an isolated Ni adatom at the A-type step (square microfacet) of Rh(111) was studied in transition-state theory on RPBE with PBEsol's prefactor (remark: the same calculation in r2SCAN+rVV10 missed its lab check on barriers), where its hopping rate per path for step descent at 25 °C equals 75000 s⁻¹, its hopping rate per path for step descent at 100 °C equals 2.5e+06 s⁻¹, its hopping rate per path for step descent at 250 °C equals 1.3e+08 s⁻¹ and its hopping rate per path for step descent at 400 °C equals 1.2e+09 s⁻¹.